First-principles data

diamond cubic Si, complex formed by an interstitial C atom and an Au substitutional, charge state -2, Cs symmetry / r2SCAN / average C–Si bond length (3 bonds of the defect C, 64-site supercell, single k-point) 1.829 Å / total spin magnetic moment 1 Bohr magnetons